With r²SCAN, we obtain for the Be-vacancy pair (Be<sub>Ga</sub>–V<sub>As</sub>) in ZB gallium arsenide (in the q = 0 charge state) (remark: the vacancy's electrons may be shared out unevenly) an average partial charge from Bader analysis of 3 arsenic atoms 2.8 Å away from the defect center of -1.02 e, an average partial charge from Bader analysis of 2 gallium atoms 2.9 Å away from the defect center of 0.44 e, a Bader charge on a single Ga atom at 3.6 Å from the defect centre of 0.59 e, an average partial charge from Bader analysis of 2 arsenic atoms 4.0 Å away from the defect center of -0.64 e, an average partial charge from Bader analysis of 2 gallium atoms 4.0 Å away from the defect center of 0.66 e and an average partial charge from Bader analysis of 2 arsenic atoms 4.2 Å away from the defect center of -0.66 e.